Computed values

crystal & symmetry & case & theory & remark & result \\
\hline
Ba2SbGeAs & P21/m & on the lattice of Ba2SbSnAs & LDA & doubtful & electronic density of states near the Fermi level (within about 0.2 eV) 0.131 states/eV per atom \\
C26H16O2 & P21/c & +1% biaxial strain in the (010) plane & r2SCAN+D3(BJ)-ATM & doubtful: the cell isn't fully relaxed & harmonic average of the effective mass of holes over crystal directions 2.066 m_0; E(ε) − E(0) 0.101 meV per atom; mean in-plane stress σ$_∥$ (positive = tensile) 0.171 GPa \\
Ta$_3$NbO$_{10}$ & Cm, #8 & - & HSE06 & - & computed minimum direct band gap 3.363 eV \\
LiNbIrAl & P$\bar{4}$2m, #111 & - & r²SCAN & - & formation enthalpy -0.61 eV atom⁻¹ \\
Co3Ni & I4/mmm & at 2 GPa & CHGNet 0.3.0 (machine-learned potential) & - & atomic volume 10.7 A^3/atom \\
Al3BNP3 & Cm & +2% biaxial strain in the (010) plane, other dimensions held & HSE06 & - & computed band gap 0.75 eV \\
PtLi$_8$ & I4/mmm, #139 & - & PBEsol & - & atomic volume 16.6 A^3/atom \\
Cu$_2$ZnZrS$_4$ & Pmn2$_1$, #31 & - & LAK & - & computed minimum direct band gap 1.592 eV \\
CrCo4Al3 & P4/mmm & - & r²SCAN & - & electronic density of states near the Fermi level (within about 0.2 eV) 0.413 states/eV per atom; spin polarization near E$_F$ 57.37 %; largest atomic spin magnetic moment 1.642 Bohr magnetons \\
Pb$_2$Zn$_2$SeTe$_3$ & P3m1, #156 & - & rev-vdW-DF2 & - & atomic volume 36.0 A^3/atom \\
FeNi$_5$As & P4/mmm, #123 & under an applied pressure of 7.5 GPa & PBEsol+DMFT & - & maximum PM-phase persistent d-shell moment 2.648 Bohr magnetons; maximum short-time (τ = 0) d-shell moment 2.829 Bohr magnetons \\
Y$_2$SnC & P6$_3$/mmc, #194 & under uniaxial strain of -2.4% in the [11$\bar{2}$0] direction & r²SCAN & - & electronic density of states near the Fermi level (within about 0.2 eV) 0.333 states/eV per atom; E(ε) − E(0) 6.104 meV per atom; uniaxial stress (tension positive) -3.568 GPa \\